DFT results

initially bare bixbyite Y2O3(111), after adsorbing 9.3 HCl per nm², 1.94 nm² cell
functional: r2SCAN+rVV10
remark: a rebuilt layer, which a real surface needn't reach
average Bader charge on added Cl atoms coordinated to 2 Y: -0.76 e
d(Cl-Y), mean for added Cl bonded to 2 Y: 2.745 Å

copper (100) surface, bare before adsorption, with 15.8 × 10¹⁴ O atoms/cm² adsorbed, surface unit cell of 1.01 nm²
functional: r2SCAN+rVV10
remark: a rebuilt layer, which a real surface needn't reach; r2SCAN+rVV10's magnetism here may be an artefact
average Bader charge on added O atoms coordinated to 3 Cu: -1.07 e
d(O-Cu), mean for added O bonded to 3 Cu: 1.817 Å